{"formula": "C", "sg": "Fd-3m", "case": "Mo on C's site, net spin 1 μB at charge +1 and 2 μB at charge 0", "xc": "DD-r2SCAN", "offset ΔQ of the potential energy curve minima for charge states +1 and 0 [amu^½ Å]": 0.41, "max. atomic displacement, +1/0 [Å]": 0.03}
{"formula": "α-quartz germanium dioxide", "sg": "P3121", "case": "P on the Ge site, chemical potentials referenced to the elemental phases", "xc": "rev-vdW-DF2 with HSE06 band edges", "remark": "not checked against measurements", "E_form (E_F at midgap) [eV]": -2.33, "lowest-formation-energy charge state at midgap [e]": 1}
{"formula": "(2×2)-O_hcp/Ru(0001) at θ_O = 0.25", "case": "Zr atom (bonded to 4 Cl, and to O and Ru of the surface) of intact adsorbed ZrCl4, coverage = 0.99/nm2", "xc": "RPBE ΔSCF on r2SCAN+rVV10 geometries", "remark": "not checked against measurements; less sure for a transition metal in a compound", "shift in Zr 3d5/2 core ionisation energy (binding energy plus adsorbate-free surface work function) relative to zirconium attached to 4 Cl in ZrCl4 gas [eV]": -3.24}
{"formula": "isolated slab with 6 metal-atom layers built from bulk ferroelectric Pca21 ZrO2 in the (010) orientation", "case": "polar axis: c, surface substitution: one O by 2 F, substitutions per face: 2, cell area: 27 Å²", "xc": "HSE06 on r2SCAN+rVV10 geometries", "remark": "this method missed its lab check; it may have no barrier to the lower form; only metastable; the k-mesh can miss a band edge", "bulk-referenced IP of the surface with the higher vacuum energy [eV]": 10.66, "ionisation energy from the bulk band edge (face with the lower vacuum level) [eV]": 8.71}
{"formula": "Si2H6 on unpassivated MgO(100)", "case": "undissociated, 0.71 molecules/nm²", "xc": "r2SCAN+rVV10", "deformation energy of the surface [eV]": 0.01, "adsorbate distortion energy [eV]": 0.06, "interaction energy (E_int) of the distorted fragments, adsorbate and surface [eV]": -0.59, "non-local dispersion part of the adsorption energy [eV]": -0.25}
{"formula": "gaseous H2CN⁺", "case": "singlet, rearranged, cation of: methaniminyl radical", "xc": "ωB97X-D3(BJ)", "minimum interatomic separation between C and H [Å]": 1.084, "C–N interatomic distance [Å]": 1.130}
{"formula": "gas-phase reaction vtms → Si(CH3)2(CHCH2) + CH3", "case": "vtms: vinyltrimethylsilane, SiC5H12", "xc": "a collision-limit estimate on ωB97M-V//PBE0-D3(BJ) with Lindemann falloff", "remark": "not checked against measurements", "common logarithm of an upper bound to k in s⁻¹ at 300 °C, N2 bath gas at 100 Pa": -16.4}
{"formula": "Co_3 cluster on H-terminated 4H-SiC(0001) (one H per top-layer Si atom)", "case": "lowest-energy configuration found, surface reaction allowed", "xc": "r2SCAN+rVV10", "remark": "this method missed its lab check; it reacts with the surface, and a lower structure may well be missing", "energy per atom to break the cluster up completely into isolated adatoms on the surface [eV]": 0.62, "E_b = (E_slab + n E_atom − E_cluster/slab)/n [eV]": 2.99}
{"formula": "the reaction Cu(hfac)2* → Cu(CF3C(O)CC(CF3)O)(hfac)* + H* on Al-terminated θ-CuAl2(001) precovered with 2.7 CH3 per nm²", "case": "1.83 nm² cell, hfac: hexafluoroacetylacetonate", "xc": "rev-vdW-DF2", "remark": "this method missed its lab check on clean surfaces' barriers; the barrier may be too high, as the path starts above the reactants' lowest state; the surface itself rearranges", "energy of the activated complex relative to the reactant in the gas phase [eV]": -3.47, "ΔE_TS relative to the clean surface (gas-phase reference for both) [eV]": 0.45}
{"formula": "interstitial O atom in the vicinity of the a-HfO2/a-In3GaZn2O8 interface", "case": "layer: amorphous HfO2, distance from interface 1: 5.9 Å, bonded atoms: 2 Hf + 1 O (charge +2), 3 Hf (charge -2)", "xc": "HSE06", "remark": "one site in one model; the defect moves or rebonds away from this site", "integrated spin density in charge state +2 [μB]": 0.00, "shortest bond length of the O atom, to O, charge state +2 [Å]": 1.457, "IAO charge of the O atom, charge state +2 [e]": -0.42}
{"formula": "F⁻-mediated aqueous-phase reaction of H2O with the silicon cluster model SiH2(SiH3)-SiH3 that breaks the Si–Si bond", "case": "3 extra explicit H2O, [etchant] = 1 M, direct route, no adduct", "xc": "LC-ωPBE-D3(BJ)/SMD//B3LYP-D4", "remark": "this method missed its lab check; the change with temperature is unreliable; rough, as its top isn't a saddle", "log10(k_Eyring/s⁻¹) per bond at 80 °C with 1 mol/L etchant": -7.4}
{"formula": "bare Cu(111)", "case": "reaction AlMe3 → C3H8Al* + H* (by C-H scission; AlMe3 = trimethylaluminium) at a full inhibitor layer of acetic acid (bound by AcOH → C2H3O2* + ½ H2; 6.7 per nm²), less one molecule per cell,, 1.48 nm² cell", "xc": "optB88-vdW//r2SCAN+rVV10", "remark": "not checked against measurements; the inhibitors move aside, over an unknown barrier", "apparent barrier (transition state vs. separated reactants) [eV]": 0.63, "activation barrier from the adsorbed state [eV]": 1.65, "change in transition-state energy due to the inhibitor (inhibited − uninhibited, most favorable site on each) [eV]": 0.21, "reaction energy from the separated reactants to the adsorbed products [eV]": -0.27}
{"formula": "non-crystalline HfO2 with 6.7 surface OH groups per square nanometer", "case": "reaction EtSH → SEt* + H* (by S-H scission; EtSH = ethanethiol), lateral cell area 1.19 nm², under 10 Pa of gas", "xc": "transition-state theory on r2SCAN+rVV10", "remark": "this method missed its lab check on sticking probabilities; one patch of a glass that a learned potential made; other bonds change too; with estimated vibrations", "log10 of the frequency factor for reaction of the adsorbed molecule in s⁻¹ at 250 °C": 12.5, "log10 of the surface reaction rate constant relative to the adsorbed state, k in s⁻¹, T = 250 °C": 9.7}
{"formula": "a-Ga-Zn-O (cation ratio Ga:Zn = 2:1)", "case": "Ga atom (neighbours O at 1.80, 1.82, 1.88 and 2.00 Å; nearest metal Ga at 2.68 Å; 2.4 Å from the defect) at an O vacancy (charge +1; the missing O was bonded to 3 Ga; nearest metals Ga at 1.7 Å, Ga at 2.4 Å, Zn at 3.3 Å, Zn at 3.4 Å and Ga at 3.5 Å)", "xc": "HSE06 on r2SCAN geometries", "remark": "a learned potential made the glass; this form is never the stable one in HSE06", "N_s↑ − N_s↓ in the atom's PAW sphere [electrons]": 0.003, "p component of the local spin magnetization in the PAW sphere [electrons]": 0.011, "n_d↑ − n_d↓ in the atom's PAW sphere [electrons]": 0.009}
{"formula": "TiN(111), with a full layer of O in the places of the next N, and H on one O in three, carrying the product of O-H* + RuO4 → O* and (RuO4·H)*", "case": "H2 adsorbed, 0.93 nm² cell, gas at 10 Pa", "xc": "transition-state theory on rev-vdW-DF2//r2SCAN+rVV10", "remark": "not checked against measurements; a structure isn't fully relaxed; includes a rearrangement of the surface; the adsorbed molecule has a nearly broken bond; the reference surface relaxed to a lower form", "log10(equilibrium coverage) of the molecularly adsorbed species at 250 °C, as a fraction of sites and with reactions neglected": -2.0}
{"formula": "alpha-germanium telluride", "sg": "R3m", "case": "Ga on the Ge site", "xc": "r2SCAN+rVV10", "Bader charge of the Ga atom in charge state -1 [e]": 0.38}
{"formula": "process H2O2 + GaCl2(NH2)(H2O) → GaCl2(ONH2)(H2O) + H2O in the aqueous phase", "case": "in pure water, 1 M undissociated molecules, continuum solvation only", "xc": "ωB97M-V/C-PCM//B3LYP-D4", "remark": "checked against only a few measurements", "ΔG at 25 °C [kJ/mol]": -82.0}
{"formula": "gaseous RhS⁻", "case": "triplet, anion of: rhodium monosulfide", "xc": "PBE0-D3(BJ)//ωB97X-D3(BJ)", "remark": "the singlet is spin-contaminated, so the true gap is probably about twice this", "singlet–triplet electronic energy gap (E_S − E_T) [eV]": 0.26}
{"formula": "aqueous conversion of [RuF3(OH)(H2O)2]⁻ (octahedral, doublet) to [RuF3(OH)]⁻ (square planar, quartet)", "case": "any H2O consumed or released counted as liquid water", "xc": "ωB97M-V/SMD//B3LYP-D4 with no outer waters", "remark": "not checked against measurements", "standard Gibbs energy change (ΔG°, 25 °C) [kJ/mol]": 22.2}
{"formula": "B-Nb2O5", "sg": "C2/c", "case": "interstitial P", "xc": "HSE06", "remark": "a lower state may be missing; an unsure finite-size correction; the host's gap is unsure; this method missed its lab check", "(5+/4+) charge transition level above the VBM [eV]": 3.16, "(5+/4+) charge transition level below the CBM [eV]": 1.01}
{"formula": "pristine Ir(111)", "case": "surface Ir atom (bonded to 9 Ir, and to Cl and Ta of the adsorbate; 0.1 Å above the adsorbate-free surface's top heavy atom; one of 2 alike) beside the adsorbed product of the step TaCl5 → TaCl4* + Cl*, coverage = 0.98/nm2", "xc": "r2SCAN on r2SCAN+rVV10 geometries", "remark": "the product may have lower forms", "Q_Bader of Ir (ground state) [e]": -0.06, "final-state Bader charge of Ir, including the core-hole charge [e]": -0.20, "initial-state Ir 4f7/2 CLS range over like atoms (max − min) [eV]": 0.05}
{"formula": "amorphous In-Zn oxide (In:Zn = 1:1)", "case": "In atom (bonded to 5 O and 1 H; to 6 O without the defect; 2.12 Å from the defect) at an O vacancy holding one H (charge +1; as H on metal; the missing O was bonded to 2 In and 1 Zn; nearest metals Zn at 1.9 Å, In at 1.9 Å, In at 2.1 Å, Zn at 3.4 Å and Zn at 3.5 Å)", "xc": "HSE06 on r2SCAN geometries", "remark": "such values missed their lab check, which had only other elements; a learned potential made the glass", "¹¹⁵In quadrupolar coupling constant C_Q [MHz]": 273}
{"formula": "gaseous NbCl4(SMe)⁻", "case": "doublet, anion of: tetrachloro(methanethiolato)niobium", "xc": "ωB97X-D3(BJ)", "maximum Cl-Nb-S angle [deg]": 115}
{"formula": "rhombohedral indium gallium zinc oxide (ZnInGaO4)", "sg": "R3m", "case": "B on the Zn site, ordered host, defect charge +1, carrier scattering of phonons omitted, direction-averaged", "xc": "HSE06 (partly with r2SCAN force constants) + T-matrix and Boltzmann transport", "remark": "the same calculation in r2SCAN missed its lab check on dopants that give free carriers; the defect's scattering is probably a little low; the real, disordered material conducts heat much less well", "defect density required to reduce the lattice thermal conductivity by 10% at 300 K [per cm³]": 2.2e+19, "defect density required to reduce the lattice thermal conductivity by 50% at 300 K [per cm³]": 5.4e+20}
{"formula": "reaction Rh(C2H4)2(Cp)* + H* → Rh(C2H4)2* + CpH* on Al/Rh-terminated RhAl(110)", "xc": "optB88-vdW//rev-vdW-DF2", "remark": "this method puts whole depositions too far uphill", "energy change of the surface reaction, each species adsorbed on its own [eV]": -1.50}
{"formula": "trigonal silica (SiO2)", "sg": "P3121", "case": "α-quartz structure, (11-20)[0001] shear, all other stress components relaxed", "xc": "PBEsol", "remark": "the same calculation in r2SCAN missed its lab check; the functionals may not fail in the same way; the indices depend on the axes' setting, which may be turned 180° about c from the usual one; the crystal gives way abruptly", "ideal shear strength (first maximum of the true stress) [GPa]": 3.64}
{"formula": "the reaction Mo(cyclo[CCHCHCHCH])CpCl2* → MoCpCl2* + cyclo[CCHCHCHCH]* on Mo(110)", "xc": "RPBE//rev-vdW-DF2", "barrier height from the adsorbed reactant to the transition state [eV]": 0.96}
{"formula": "C4H4O6²⁻ in aqueous solution", "case": "singlet, protonated at alcohol O ×2; ligand, in any protonation state: L-tartrate", "xc": "ωB97M-V/SMD//B3LYP-D4 with 12 explicit outer waters", "mean total intrinsic atomic orbital (IAO) charge of the outer-shell waters [e]": -0.60}
{"formula": "Ga,Ta-codoped polar orthorhombic ZrO2 (Pca2₁) with 6.25% Ga and 6.25% Ta on the cation sites", "case": "zero pressure, single Zr28Ga2Ta2O64 SQS realization, uniform (no nucleation or domain walls) switching via Pbcm with through-plane O displacement past the cations", "xc": "r2SCAN+rVV10", "remark": "not checked against measurements", "polarization reversal barrier [meV per formula unit]": 123.5, "energy of the switched state referenced to the as-built state, dopants staying on the same sites [meV per formula unit]": 3.2, "half the switched polarization along c [μC/cm²]": 72.7}
{"formula": "gaseous WSF3", "case": "name: trifluorosulfidotungsten", "xc": "binary-encounter-Bethe (BEB) theory on Hartree-Fock orbitals with an ωB97M-V threshold", "remark": "not checked against measurements; Hartree-Fock's electronic state may differ from DFT's", "peak electron-impact total ionization cross section (TICS) [Å²]": 9.55, "electron energy at the ionization cross section maximum [eV]": 92}
{"formula": "wurtzite AlN", "sg": "P63mc", "case": "interstitial As, charge -1, no free-carrier scattering, 1e20 defects/cm³, averaged over directions", "xc": "PBEsol (partly with r2SCAN force constants) + T-matrix and Boltzmann transport", "remark": "the same calculation in r2SCAN missed its lab check on dopants that give free carriers; the defect's scattering is probably a little low; rough, as an atom is too loosely held to be harmonic", "lattice thermal conductivity at 300 K with defect scattering from force-constant changes only (defect mass neglected) [W/m·K]": 74.5}
{"formula": "formation of neutral [Ca(HO2)(OH)(H2O)5] and H⁺ from the [Ca(HO2)(H2O)6]⁺ cation in water", "case": "ligand, in any protonation state: peroxide", "xc": "ωB97M-V/SMD//B3LYP-D4 with no outer waters and a literature proton hydration energy", "remark": "this method missed its lab check; the method's mean absolute error on like measurements is 4.1 log units", "pK_a at 25 °C": 16.1, "standard molar Gibbs energy of reaction at 25 °C [kJ/mol]": 91.8}